First-principles data

[r²SCAN+rVV10] Zn2TeS (I-42d): ρ_calc = 5.15 g/cc, decomposition energy ΔE_d (compound minus competing phases) = 37 meV atom⁻¹, crystal binding energy relative to isolated atoms = 2.94 eV atom⁻¹
[DFT (r2SCAN)] La3P2Te (P-3m1, no. 164): lowest principal plasma energy = 1.58 eV, plasma frequency anisotropy ω_p,mid/ω_p,max along the principal axes = 1, solar absorptivity of a planar surface = 67 %, visible light transmission (VLT) at 10 nm film thickness = 56 %, −Re(ε)/Im(ε) at a wavelength of 633 nm = 0.00, reflectance (633 nm) = 26 %
[DFT (r2SCAN)] IrTh3Se2 (Immm, no. 71): magnetization M = 0.0 μ_B/atom
[derived from AMSET without the carriers' screening of phonons (r²SCAN's bands fitted to HSE06's, with spin-orbit coupling), and from the phonons' Boltzmann equation (r²SCAN)] Cu2CdSiSeS3 (Cm): peak n-type ZT at 600 K with the lattice thermal conductivity scaled from 300 K = 0.151
[DFT (r2SCAN)] Pt5Ba7 (C2/m, no. 12): magnetization M = 0.0 μ_B/atom
[DFT (r2SCAN)] ZnIr3Y3 (Cmcm, no. 63): E_form = -0.8 eV atom⁻¹
[hybrid DFT (HSE06)] ordered BeTe0.5Se0.5 (I-42d, no. 122): magnetization M = 0.0 μ_B/atom
[r²SCAN+rVV10] LiNaTe (Pnma, no. 62), (100) surface plane: ionization potential = 3.6 eV